Computed values

[DFT-PBEsol] rhombohedral C1 La1 S1 Sc1 (No. 160), lattice parameters set to YScCS values: density of states N(E) averaged over approximately E_F ± 0.2 eV = 0.302 states/eV per atom, average Fermi velocity = 1.738 10⁵ m/s
[PET-MAD-S 1.6 (machine-learned potential)] Cs2RbWF6 (Fm-3m) (remark: without LO-TO splitting): highest-frequency Γ mode without LO–TO splitting = 522 cm⁻¹
[DFT-HSE06] Cd3BiClI2 (Pm) (remark: without LO-TO splitting): highest-frequency Γ mode without LO–TO splitting = 180 cm⁻¹
[DFT-r2SCAN] orthorhombic Au1 B2 Ti2 (No. 65): E_form = -0.80 eV per atom
[rVV10] WSeTe (C2/m) (remark: without LO-TO splitting): highest-frequency Γ mode without LO–TO splitting = 276 cm⁻¹
[DFT-HSE06] orthorhombic Mo1 N3 Sc1 (No. 63), lattice parameters set to YMoN3 values: computed band-gap energy = 1.40 eV
[DFT-PBEsol] rhombohedral B2 Ca1 O6 Zr1 (No. 167): lowest optical-branch frequency at the BZ center (negative for an imaginary mode) = 56.29 cm⁻¹, mean high-frequency relative permittivity = 3.524, orientationally averaged refractive index in the long-wavelength limit = 1.877, double refraction (n_e − n_o) = -0.148
[DFT-PBEsol] trigonal Pb1 S3 Sr2 (No. 164): computed band-gap energy = 1.93 eV